half-Heusler ZnLiN, +0.5% uniaxial strain along [111] by PET-OMat-S+D3(BJ) (machine-learned potential) → lowest q = 0 optical phonon frequency ν_opt (minus sign if imaginary) 346.0 1/cm, κ_l,avg (300 K) 17.13 W/(m·K), 300 K lattice thermal conductivity (LTC) transverse to the c axis 17.22 W/(m·K), lattice thermal conductivity κ_L along c at 300 K 16.97 W/(m·K), lattice thermal conductivity (κ_xx + κ_yy + κ_zz)/3 at 300 K with one isotope per element 20.67 W/(m·K)
Na2Cu2ZrO4 (C2/m) by r²SCAN → formation energy from the elements -1.92 eV atom⁻¹